DFT results

At the DFT-HSE06 level, S on N's site in Hf2ON2 (P1) (site 1a at 0.98 0.2 0.92) shows a transition level above valence band (+1/0) of 3.15 eV and a transition level below conduction band (+1/0) of 0.01 eV.
At the r2SCAN with HSE06 band edges level, a Mg monovacancy in kieserite (MgSO4·H2O) shows a zero phonon line (electron capture at charge -1) of 4.73 eV, a relaxation energy (electron capture at charge -1) of 1.61 eV, a mean phonon energy (electron capture at charge -1) of 99 meV, a lower bound on the Huang Rhys factor (electron capture at charge -1) of 16.3, a classical barrier to nonradiative capture (electron capture at charge -1) of 1.52 eV and an emission peak if radiative (electron capture at charge -1) of 3.12 eV.
According to DFT-HSE06, the (010) surface plane of Na3GeTe3 (P21/c, no. 14) (Na termination above Te, from the bulk band edges) has an ionization potential of 4.53 eV.
In the lab, SiC (phase not stated) shows a mean surface energy of 2.8 J/m² (ceramic). According to DFT-r2SCAN, the (10-14) surface of 57R-SiC (R3m) (ending in Si (out of Si4C4) over C (out of SiC), Si (out of SiC), half a plane of Si4C4, 2 C (out of SiC2), 2 Si, C, Si, half a plane of C, SiC (out of Si2C) and Si and, on the other side, ending in Si (out of Si2C) over half a plane of C, Si (out of SiC2), C, half a plane of Si4C4, Si, SiC, C (out of SiC), Si (out of SiC), C, Si3C4 (out of Si4C4) and Si) has a mean surface energy of 3.84 J/m² and a mean tensile surface stress averaged over directions of -0.9 N/m.
At the DFT-r2SCAN level, the (101) surface plane of YAg2 (I4/mmm, no. 139) (Ag termination above Y) shows an outer atoms move out from slab middle (Ag) of -0.21 Å.
According to r2SCAN+rVV10, the (001) surface of Ba10Bi4O3 (I4/mmm) (ending in Ba2O over Bi) has a work function of 3.03 eV.
At the DFT-HSE06 level, Nd incorporated on the Cd sublattice in Cd3ZnTe4 (P-43m, no. 215) (remark: 4f levels left out) shows a transition level above valence band (+1/0) of 1.70 eV and a transition level below conduction band (+1/0) of 0.01 eV.
At the r2SCAN+rVV10 level, the (011) surface plane of CsTmZnTe3 (Cmcm, no. 63) (Zn termination above Te) (remark: 4f levels left out) shows a calculated gap at face of 1.72 eV.
At the r2SCAN+rVV10 with HSE06 band edges level, O incorporated on the As sublattice in orthorhombic SiAs2 (Pbam, no. 55) (Wyckoff site 4g, x = 0.17, y = 0.29, z = 0, growth conditions minimizing the defect's E_form) shows a formation energy with Fermi level in mid gap of 2.56 eV.
At the r2SCAN with HSE06 band edges level, an O monovacancy in Bi2(SO4)(TeO3)2 (C2/c, no. 15) (at (0.08, 0.01, 0.3), Wyckoff 8f) (remark: further charges may be stable; From another starting structure this defect rearranged the whole cell, so a lower form exists, its energies are upper limits, and its levels may be wrong) shows a transition level above valence band (+2/0) of 2.06 eV and a transition level below conduction band (+2/0) of 2.88 eV.
At the DFT-r2SCAN level, the (110) surface of Mg4RhCu (I422) (ending in Mg over RhCu) shows a work function of 3.87 eV.
At the r2SCAN+rVV10 with HSE06 band edges level, Er incorporated on the In sublattice in Ba3In2P4 (C2/c, no. 15) (optimal growth conditions for forming the defect) shows a formation energy with Fermi level at valence band top (charge +2) of 1.25 eV, a formation energy with Fermi level at valence band top (charge 0) of 0.77 eV, a formation energy with Fermi level at valence band top (charge -1) of 2.73 eV and a formation energy with Fermi level at valence band top (charge -2) of 4.85 eV.
According to DFT-r2SCAN, the (010) surface plane of LaNiSn2 (Cmcm, no. 63) (Sn termination above La) has an outer atoms move out from slab middle (Sn) of -0.08 Å.
According to r2SCAN with HSE06 band edges, V on Ga's site in GaVO4 (C2/m) (in the growth that favours it most) has a formation energy with Fermi level at valence band top (charge +2) of -4.63 eV, a formation energy with Fermi level at valence band top (charge +1) of -2.29 eV, a formation energy with Fermi level at valence band top (charge 0) of 0.12 eV and a formation energy with Fermi level at valence band top (charge -1) of 3.03 eV.
According to DFT-r2SCAN, a dilute Sr solute in W (Im-3m, no. 229) (remark: it replaces W) has a heat of solution from its element of 6.09 eV, a heat of solution at saturation of 6.09 eV, a change of volume of 7.6 Å³ per solute atom and a strongest binding with a neighbouring vacancy of 1.45 eV.
At the r2SCAN with HSE06 band edges level, P vacancy in CuSi2P3 (Cc) (site 4a at 0.12 0.08 0.37) (remark: further charges may be stable) shows a unpaired electrons (charge 0) of 1 and a unpaired electrons (charge -1) of 0.00.
At the DFT-r2SCAN level, a self-trapped electron in fergusonite LuNbO4 shows a trapping energy of 0.65 eV, a level below conduction band of 1.51 eV, a distortion energy of 0.86 eV and a hopping barrier of 0.21 eV.
According to DFT-HSE06, a Si-on-Zn antisite defect in chalcopyrite ZnSiP2 has a transition level above valence band (+2/+1) of 1.36 eV, a transition level below conduction band (+2/+1) of 0.63 eV, a transition level above valence band (+1/0) of 1.86 eV and a transition level below conduction band (+1/0) of 0.13 eV.
According to DFT-HSE06, O vacancy in LiAlSi2O6 (C2/c) (site 8f at 0.13 0.27 0.7) (remark: further charges may be stable) has a transition level above valence band (+2/0) of 3.86 eV and a transition level below conduction band (+2/0) of 3.68 eV.
According to DFT-r2SCAN, the (100) surface plane of Zn2Ge3O8 (P4332, no. 212) (half a layer of Zn termination above Ge3O8, 2 Zn, Ge3O8, 2 Zn, Ge3O8, 2 Zn and Ge3O8, from the bulk band edges) has an electron affinity of 4.19 eV.
At the DFT-r2SCAN level, the (010) surface plane of CrB-type PrNi (Pr termination above Ni) shows a work function of 2.46 eV.
At the DFT-r2SCAN level, the (20-1) surface plane of CrV2S4 (C2/m, no. 12) (S termination above VS) shows a tensile surface stress averaged over directions of 1.2 N/m.
According to DFT-r2SCAN, the (100) surface plane of L10 MnAl (half a layer of Mn termination above Al) has a moment within spheres of topmost atoms (Mn) of 3.95 μB.
According to DFT-r2SCAN, the (10-11) surface plane of NaErSe2 (R-3m, no. 166) (half a layer of Na termination above Se) (remark: 4f levels left out) has a tensile surface stress averaged over directions of 0.2 N/m.